{"formula": "Si: silicon with 1 B and 1 H added, and 3 Si removed, structure 32a53a", "xc": "PBEsol", "energy from the start [eV]": -1.45}